Calculated properties

compound & symmetry & system & functional & remark & result \\
\hline
La4Y4Sc & No. 139 & - & PET-MAD-S 1.6 (machine-learned potential) & - & energy of formation 0.04 eV/atom \\
(100) Rh4CoNi4 surface & No. 139 & film thickness 7.6 Å & DFT (r2SCAN) & doubtful & work function 4.49 eV \\
A15 Cr3Pt & - & - & optB86b-vdW & - & density of states within about 0.4 eV of the Fermi level 1.400 states/eV per atom \\
(001) Ni4Al surface & No. 74 & film thickness 11.9 Å & hybrid DFT (HSE06) & doubtful: the cells may be in different spin or electronic states, so their differences needn't come from the stated change & work function 3.97 eV \\